DFT results

YRu2P2 (I4/mmm) by DFT (LDA) -> energy of formation -1.13 eV/atom
PtCdSi (P4/nmm) by DFT-r2SCAN -> energy of formation -0.47 eV/atom
half-Heusler MgCuBi (F-43m) by DFT-PBE -> energy of formation -0.13 eV/atom
TlSnF3 (R3c) by optB86b-vdW -> energy of formation -2.16 eV/atom
Li2ZnSb (F-43m) by DFT-r2SCAN -> energy of formation -0.25 eV/atom
Sn(SO3)(SO4) (P3) by DFT-r2SCAN -> energy of formation -1.41 eV/atom
BaSrPdBi (F-43m) by r2SCAN+rVV10 -> energy of formation -0.72 eV/atom
Zr4Al3C6 (R3m) by DFT-r2SCAN -> energy of formation -0.71 eV/atom
mercuric chloride (Pnma) by r2SCAN+rVV10 -> energy of formation -0.84 eV/atom; vs lab value: formation enthalpy = -224.3 kJ/mol, or -0.7749 eV/atom (orthorhombic)
CsAuGa2Al4 (P4/mmm) by r2SCAN+rVV10 -> energy of formation -0.17 eV/atom
ErNiGe2 (Cmcm) by DFT-PBEsol -> energy of formation -0.74 eV/atom
UIn5 (Cmmm) by DFT-r2SCAN -> energy of formation -0.12 eV/atom
ZnO2 (Pa-3) by r2SCAN+rVV10 -> energy of formation -0.95 eV/atom; vs lab value: formation enthalpy = -300 kJ/mol
Nb3V2Si3 (Cmcm), spin polarisation off by DFT-r2SCAN -> energy of formation -0.68 eV/atom
K2Ti2As2H (I4/mmm) by r2SCAN+rVV10 -> energy of formation -0.75 eV/atom
NaInSnO4 (Pnma) by r2SCAN+rVV10 -> energy of formation -1.92 eV/atom
CaBiO2Cl (R-3m) by r2SCAN+rVV10 -> energy of formation -2.10 eV/atom
TlBiF8 (P1) by r2SCAN+rVV10 -> energy of formation -1.98 eV/atom
Li2PtAl (F-43m) by DFT-PBE -> energy of formation -0.70 eV/atom
NpOS (P4/nmm) by DFT-r2SCAN -> energy of formation -2.85 eV/atom
α-quartz-type gallium arsenate (P3_121) by DFT-r2SCAN -> energy of formation -1.65 eV/atom; vs lab value: formation enthalpy = -240.6 kcal/mol (298 K)
palladium dioxide (Pnnm) by DFT-r2SCAN -> energy of formation -0.45 eV/atom
TaSeS (P3m1) by rev-vdW-DF2 -> energy of formation -0.97 eV/atom
NaAlGe2O6 (R3) by DFT-r2SCAN -> energy of formation -2.16 eV/atom
LiMg3 (P4/mmm) by DFT-r2SCAN -> energy of formation -0.04 eV/atom
SrLaH5 (C2/m) by DFT-r2SCAN -> energy of formation -0.67 eV/atom
NbSnSb (Fmmm) by r2SCAN+rVV10 -> energy of formation -0.24 eV/atom
Y3PdAg2In3 (P-62m) by BEEF-vdW -> energy of formation -0.53 eV/atom
CsRh2Ge2 (I4/mmm) by DFT-r2SCAN -> energy of formation -0.47 eV/atom
CaLaNi4 (R-3m) by DFT-r2SCAN -> energy of formation -0.20 eV/atom
La2RhPtH (Amm2) by r2SCAN+rVV10 -> energy of formation -0.91 eV/atom
Ac2ThN2 (P-3m1), no spin by DFT-r2SCAN -> energy of formation -1.15 eV/atom